Computed values

Calculations on an In atom (bonded to 6 O at 2.08 to 2.32 Å) in low-density amorphous InGaZnO4 (4.75 g/cm³) (quenched structure 8, no defects) with r²SCAN with semicore states (remark: such values missed their lab check, which had only other elements; a learned potential made the glass) yield a C_Q(¹¹⁵In) of 197 MHz.